Simulation summary

MgCd₃S₄ in P4̄3m, no. 215 | r2SCAN+rVV10 | shear modulus 17 GPa | tensile modulus 47 GPa
Fe2ReAl in P4/mmm | r2SCAN | enthalpy of formation -0.14 eV atom⁻¹
KCo₂Se₂ in I4/mmm, no. 139 | PBEsol | average volume per atom 18.8 A^3/atom
Mn₂Fe₇ in P3̄m1, no. 164, (112̄0) face | r2SCAN | surface energy γ 2.18 J/m2
Ga₂TeSe₂ in I4₁md, no. 109 | r2SCAN | enthalpy of formation -0.62 eV atom⁻¹
K2HgSnS4 in I-42m | AFQMC on cohesion (against r2SCAN) | AFQMC correction to E_coh 0.07 eV atom⁻¹
CuScSe₂ in I4̄2d, no. 122, (100) face | r2SCAN+rVV10 | surface energy γ 0.47 J/m2
MgFePt₆ in P4/mmm, no. 123 | r2SCAN, under hydrostatic pressure | bulk modulus from hydrostatic compression 225 GPa